NaAg3F4 (Pm-3m, #221) was studied in r2SCAN, where its formation energy equals -1.6 eV/atom.